With r²SCAN+rVV10, we obtain for MnTe2 [P-3m1, trigonal] a net magnetization of 0.46 T and an electron spin polarisation at εF of 68 %.

With r²SCAN+rVV10, we obtain for CrSSe [P2_1/m, monoclinic] a net magnetization of 0.47 T and an electron spin polarisation at εF of 55 %.

With r²SCAN+rVV10, we obtain for AuCa6N [C2/m, monoclinic] a net magnetization of 0.025 T and an electron spin polarisation at εF of 11 %.

Calculations on Ag2NiO4Rh [P2/m, monoclinic] with DFT (r2SCAN) yield a net magnetization of 0.12 T and an electron spin polarisation at εF of 100 %.